Calculated properties

Q: What does PBEsol on HSE06 geometries give for the Ca-H pair (Ca_{Hf}–H_{i}) in monoclinic hafnium(IV) oxide in P2_1/c, No. 14 (charge 0, spin 1/2, about C1 symmetry, nucleus: Ca with 1 H at 2.18 Å and 7 O at 2.21 to 2.48 Å, part of the defect, 2.48 Å from the atom with the most spin) (remark: this charge is never the stable one)?
A: The net unpaired spin inside the atomic Voronoi polyhedron is 0.006 electrons.